Simulation summary

monoclinic gallium(II) telluride | the study of doping limits (r²SCAN+rVV10, against HSE06's band edges) | n-type doping limit (E_CBM − E_F): 0.08 eV | p-type doping limit above the VBM: -0.69 eV
Ba2OTe (No. 129) | the study of doping limits (r²SCAN+rVV10, against HSE06's band edges) | n-type doping limit (E_CBM − E_F): -1.08 eV | p-type doping limit above the VBM: 0.26 eV
Cu2MgIn2S5 (Cm) | the study of doping limits (r²SCAN, against HSE06's band edges) | n-type doping limit (E_CBM − E_F): 0.16 eV | p-type doping limit above the VBM: 0.15 eV
GaAlSbAs (R3m) | the study of doping limits (r²SCAN+rVV10, against HSE06's band edges) | n-type doping limit (E_CBM − E_F): -1.04 eV | p-type doping limit above the VBM: -0.71 eV | lower of the n-type and p-type doping limits: -1.04 eV
CdS2 (P21/c) | the study of doping limits (r²SCAN+rVV10, against HSE06's band edges) | n-type doping limit (E_CBM − E_F): 1.09 eV | p-type doping limit above the VBM: -0.76 eV
K27Li5Si32 (No. 146) | the study of doping limits (r²SCAN, against HSE06's band edges) | n-type doping limit (E_CBM − E_F): 1.06 eV | p-type doping limit above the VBM: 1.33 eV | lower of the n-type and p-type doping limits: 1.06 eV
CdCu2Se2SnTe2 (No. 42) | the study of doping limits (r²SCAN+rVV10, against HSE06's band edges) | n-type doping limit (E_CBM − E_F): 0.13 eV | p-type doping limit above the VBM: -0.10 eV
SSe3W2 (No. 194) | the study of doping limits (r²SCAN+rVV10, against HSE06's band edges) | n-type doping limit (E_CBM − E_F): -0.97 eV